TaSi5C6 (space group P3m1) by PET-OMat-S (machine-learned potential) (remark: doubtful: the cell is unstable against strain in DFT) → shear modulus (Hill average) 131.2 GPa, Young's modulus (Hill average) 323.5 GPa, elastic constant C11 422.2 GPa, elastic constant C12 100.3 GPa, elastic constant C13 75.05 GPa, elastic constant C33 474.7 GPa
In2GaAsSb2 (space group Imm2) by PET-OMat-S (machine-learned potential) → shear modulus (Hill average) 22.61 GPa, Young's modulus (Hill average) 57.57 GPa, Poisson's ratio (Hill average) 0.273, Vickers hardness (empirical estimate) 3.414 GPa, longitudinal speed of sound in a polycrystal 3.677 km/s, transverse speed of sound in a polycrystal 2.055 km/s
TaWMoNi (space group F-43m) by EAM (force field) → shear modulus (Hill average) 84.04 GPa, Young's modulus (Hill average) 223.3 GPa, elastic constant C11 298.9 GPa, elastic constant C12 175.8 GPa, elastic constant C44 103.5 GPa, Poisson's ratio (Hill average) 0.328
Au2SrSnO4 (space group P-3m1) by MACE-MPA-0 (machine-learned potential) → shear modulus (Hill average) 17.89 GPa, Young's modulus (Hill average) 48.62 GPa, elastic constant C11 67.97 GPa, elastic constant C12 34.43 GPa, elastic constant C13 48.49 GPa, elastic constant C33 175.9 GPa
FePtPdNi (space group Pmmm) by PET-OMat-S (machine-learned potential) → shear modulus (Hill average) 84.34 GPa, Young's modulus (Hill average) 211.0 GPa, Poisson's ratio (Hill average) 0.251, longitudinal speed of sound in a polycrystal 4.467 km/s, transverse speed of sound in a polycrystal 2.576 km/s, elastic Debye temperature 356.9 K
Ga2AlC2 (space group I4/mmm) by MACE-MPA-0 (machine-learned potential) (remark: doubtful: it relaxed to a cell whose proportions differ from the given one's by over 8%) → shear modulus (Hill average) 19.51 GPa, Young's modulus (Hill average) 55.36 GPa, elastic constant C11 208.5 GPa, elastic constant C12 16.26 GPa, elastic constant C13 93.09 GPa, elastic constant C33 225.7 GPa
NbMoN2 (space group P-3m1) by PET-OMat-S (machine-learned potential) → shear modulus (Hill average) 192.4 GPa, Young's modulus (Hill average) 480.8 GPa, elastic constant C11 491.0 GPa, elastic constant C12 201.8 GPa, elastic constant C13 205.1 GPa, elastic constant C33 712.1 GPa
ScInAl2N4 (space group I-4) by MACE-MPA-0 (machine-learned potential) → shear modulus (Hill average) 67.50 GPa, Young's modulus (Hill average) 176.9 GPa, elastic constant C11 211.6 GPa, elastic constant C12 127.5 GPa, elastic constant C13 132.7 GPa, elastic constant C33 192.0 GPa
CdHg2SeTe2 (space group P3m1) by Stillinger-Weber (force field) → shear modulus (Hill average) 17.44 GPa, Young's modulus (Hill average) 46.36 GPa, elastic constant C11 71.08 GPa, elastic constant C12 33.96 GPa, elastic constant C13 30.95 GPa, elastic constant C33 72.37 GPa
MgCdNF (space group P3m1) by SevenNet-0 (machine-learned potential) → shear modulus (Hill average) 19.64 GPa, Young's modulus (Hill average) 53.66 GPa, elastic constant C11 95.70 GPa, elastic constant C12 60.91 GPa, elastic constant C13 44.21 GPa, elastic constant C33 110.3 GPa
Sc4Te3 (space group R-3m) by PET-OMat-S (machine-learned potential) → shear modulus (Hill average) 26.38 GPa, Young's modulus (Hill average) 68.79 GPa, elastic constant C11 90.66 GPa, elastic constant C12 29.92 GPa, elastic constant C13 50.29 GPa, elastic constant C33 85.86 GPa
HgSnNAs (space group P3m1) by DFT-PBE (remark: doubtful) → shear modulus (Hill average) 21.61 GPa, Young's modulus (Hill average) 57.38 GPa, elastic constant C11 100.6 GPa, elastic constant C12 41.07 GPa, elastic constant C13 27.19 GPa, elastic constant C33 107.8 GPa
InGa3Al2N6 (space group Pm) by SevenNet-l3i5 (machine-learned potential) → shear modulus (Hill average) 84.71 GPa, Young's modulus (Hill average) 216.6 GPa, Poisson's ratio (Hill average) 0.279, Vickers hardness (empirical estimate) 12.79 GPa, longitudinal speed of sound in a polycrystal 7.208 km/s, transverse speed of sound in a polycrystal 3.993 km/s
ZrN (space group Fm-3m), keeping the TiN lattice by MACE-MPA-0 (machine-learned potential) → shear modulus (Hill average) 213.5 GPa, Young's modulus (Hill average) 579.6 GPa, elastic constant C11 1353 GPa, elastic constant C12 339.1 GPa, elastic constant C44 108.9 GPa, Poisson's ratio (Hill average) 0.357; vs measured: unstrained ZrN (fcc, Fm-3m): Young's modulus = 510 GPa; unstrained ZrN (rock salt, Fm-3m): shear modulus = 153 GPa (average shear modulus)
V3CN2 (space group C2/m) by PET-OMat-S (machine-learned potential) → shear modulus (Hill average) 163.6 GPa, Young's modulus (Hill average) 413.9 GPa, Poisson's ratio (Hill average) 0.265, longitudinal speed of sound in a polycrystal 9.220 km/s, transverse speed of sound in a polycrystal 5.212 km/s, elastic Debye temperature 833.9 K
Ga3Al2Sb3Bi2 (space group R3m) by PET-OMat-S (machine-learned potential) → shear modulus (Hill average) 25.19 GPa, Young's modulus (Hill average) 62.48 GPa, elastic constant C11 77.40 GPa, elastic constant C12 23.50 GPa, elastic constant C13 18.63 GPa, elastic constant C33 84.22 GPa
InBAsP (space group Pmn21) by DFT-PBEsol → shear modulus (Hill average) 55.41 GPa, Young's modulus (Hill average) 137.9 GPa
CeY (space group R-3m) by PET-OMat-S (machine-learned potential) → shear modulus (Hill average) 22.42 GPa, Young's modulus (Hill average) 54.80 GPa, elastic constant C11 67.70 GPa, elastic constant C12 10.91 GPa, elastic constant C13 16.80 GPa, elastic constant C33 71.94 GPa
NbSi5C6 (space group P3m1) by PET-OMat-S (machine-learned potential) → shear modulus (Hill average) 63.29 GPa, Young's modulus (Hill average) 171.7 GPa, elastic constant C11 404.7 GPa, elastic constant C12 98.01 GPa, elastic constant C13 81.69 GPa, elastic constant C33 459.2 GPa
ordered GaTe0.5Se0.5 (space group P-6m2) by PBE+D3(BJ) → shear modulus (Hill average) 17.78 GPa, Young's modulus (Hill average) 44.38 GPa, elastic constant C11 80.71 GPa, elastic constant C12 21.22 GPa, elastic constant C13 10.91 GPa
ordered Hf0.75Zr0.25N (space group Cmmm) by SevenNet-0 (machine-learned potential) → shear modulus (Hill average) 93.66 GPa, Young's modulus (Hill average) 252.3 GPa, Poisson's ratio (Hill average) 0.347, longitudinal speed of sound in a polycrystal 5.780 km/s, transverse speed of sound in a polycrystal 2.798 km/s, elastic Debye temperature 410.7 K
Sc3Y2N5 (space group I4/mmm) by DFT-PBE → shear modulus (Hill average) 133.9 GPa, Young's modulus (Hill average) 319.7 GPa, elastic constant C11 356.5 GPa, elastic constant C12 75.17 GPa, elastic constant C13 89.69 GPa, elastic constant C33 343.1 GPa
ordered BaSe0.75S0.25 (space group Pm-3m) by MACE-MPA-0 (machine-learned potential) → shear modulus (Hill average) 23.91 GPa, Young's modulus (Hill average) 60.37 GPa, elastic constant C11 87.34 GPa, elastic constant C12 19.84 GPa, elastic constant C44 18.93 GPa, Poisson's ratio (Hill average) 0.262
cubic K3Bi (space group Fm-3m) by PET-OMat-S (machine-learned potential) → shear modulus (Hill average) 5.91 GPa, Young's modulus (Hill average) 15.20 GPa, elastic constant C11 14.76 GPa, elastic constant C12 10.29 GPa, elastic constant C44 11.08 GPa, Poisson's ratio (Hill average) 0.285